Calculated properties

At the HSEsol level, a (010)-oriented slab of GaAlN₂ (≈8 Å thick, Ga → In substitution at the outermost Ga sites) shows a theoretical smallest direct gap of 2.888 eV. According to r²SCAN-L, KIrS₂ (space group R3m) has a mean electron mass of 0.46 m_e.